First-principles data

Formula & Symmetry & Theory & Result \\
\hline
NaInH$_{4}$ & No. 88 & r²SCAN & strongest Raman line between 1500 and 3000 cm⁻¹ 1644 cm⁻¹; scattering efficiency of the strongest Raman line between 1500 and 3000 cm⁻¹ 1119.9 10⁻⁹ per cm and steradian; scattering efficiency of all the Raman lines between 1500 and 3000 cm⁻¹, longitudinal ones aside 1583.9 10⁻⁹ per cm and steradian; share of the strongest Raman line between 1500 and 3000 cm⁻¹ in the spectrum's area 45 % \\
RbP$_{4}$O$_{6}$Br & No. 191 & HSE06 & computed least direct gap 4.21 eV \\
SnRuSe & No. 31 & r²SCAN+rVV10 & density 8.52 g/cm³; energy above competing phases 18 meV/atom; cohesive energy 4.61 eV/atom \\
K2Mg2TeO6 & C2/m & r²SCAN & energy of formation -2.10 eV/atom \\
Hf$_{2}$CoCuSn$_{2}$ & No. 122 & r²SCAN & computed band gap 0.41 eV \\
SnP$_{2}$Se$_{6}$ & No. 146 & rev-vdW-DF2 & energy of formation -0.14 eV/atom \\
LiTh3AsO5 & P4/nmm & HSE06 & computed band gap 1.60 eV \\
Ga$_{2}$GeTe & No. 115 & r²SCAN & hole mass in the heaviest direction 0.39 mₑ; density-of-states mass of the holes 0.80 mₑ; holes' distance to the next band at their edge 0.00 eV; holes' least distance to the next band, among the states near their edge 0.00 eV; mean mass of the heavier carrier 0.35 mₑ \\